1. Zn3CdC4N8 (space group R-3m): PBEsol bulk modulus 115 GPa
2. Ta2TiNb3 (space group R-3m): PBEsol bulk modulus 182 GPa
3. PtCo2Al (space group I-4m2): MACE-MPA-0 (machine-learned potential) bulk modulus 198 GPa
4. Pd9Al2Sn (space group P-3m1): PBEsol bulk modulus 187 GPa
5. MgZn3Y2Si4 (space group Fmmm): PBEsol bulk modulus 89 GPa
6. Mg2CdHg4Te7 (space group R3m): PBEsol bulk modulus 40 GPa
7. TiPtO4 (space group I41md): PBEsol bulk modulus 243 GPa
8. Cs2MgI4 (space group I4/mmm): PET-MAD-S 1.6 (machine-learned potential) bulk modulus 13 GPa
9. Tl2CdZnF6 (space group P4/mmm): SevenNet-0 (machine-learned potential) bulk modulus 59 GPa
10. HfRhNiSn (space group F-43m): r²SCAN bulk modulus 181 GPa
11. NbAuB (space group P-62m): MACE-MPA-0 (machine-learned potential) bulk modulus 243 GPa
12. LaInGe (space group P3m1): PET-OMAD-S (machine-learned potential) bulk modulus 49 GPa
13. NaCaYF6 (space group P3): HSE06 bulk modulus 83 GPa
14. silver metasilicate (space group P21/c): PBEsol bulk modulus 69 GPa
15. Ca3PN3 (space group P4/mmm): HSE06 bulk modulus 75 GPa
16. M-type LuTaO4 (space group C2/c): r²SCAN bulk modulus 173 GPa